Computed values

non-crystalline In-Ga oxide of metal composition In:Ga = 1:5, Ga atom (bonded to 4 O; to 5 O without the defect; 2.22 Å from the defect) at an O vacancy (charge +2; the missing O was bonded to 2 In and 2 Ga; nearest metals Ga at 1.7 Å, Ga at 2.2 Å, In at 2.5 Å, In at 2.9 Å and Ga at 3.1 Å)
functional: HSE06 on r2SCAN geometries
remark: such values missed their lab check; a learned potential made the glass; includes a lasting rearrangement of the glass
C_Q(⁷¹Ga): 17.2 MHz